Simulation summary

compound	symmetry	system	functional	remark	cleaving energy [J/m^2]
ZrSnS2Se2	Pmn2_1	nanosheet, thickness of 2 layers	PET-OMat-S+D3(BJ) (machine-learned potential)	-	0.4
Hf2PSe2	R-3m	nanosheet, thickness of 2 layers	rVV10	-	0.5
TaFeTe2	P3m1	nanosheet, thickness of 3 layers	r2SCAN+rVV10	-	0.4
ordered Hf0.6Zr0.4S0.8Se1.2	Cm	nanosheet, thickness of 2 layers	HSE06+D3	-	0.3
MoSSe	Pmmn	nanosheet, thickness of 4 layers	MACE-MPA-0+D3(BJ) (machine-learned potential)	-	0.6
ZrReSe4	C2/m	nanosheet, thickness of 2 layers	r2SCAN+rVV10	doubtful: the cells may differ in a second way, such as a distortion that only some of them made, so their differences needn't come from the stated change	0.4
Th2S2SeH2	R-3m	nanosheet, 1L	rVV10	-	0.4
ScSb5Se3Te6	Cm	nanosheet, 1L	r2SCAN+D3(BJ)	-	0.3
HfZrNbS6	P312	nanosheet, thickness of 4 layers	rVV10	-	0.4
ordered W0.5Mo0.5STe	P2/m	nanosheet, 1L	r2SCAN+D3(BJ)	-	0.5
ZnPSeS2	C2/m	nanosheet, thickness of 2 layers	rVV10	-	0.3
ZrP2O6F2	P-3m1	sheet, 3 layers	SevenNet-l3i5+D3(BJ) (machine-learned potential)	-	0.3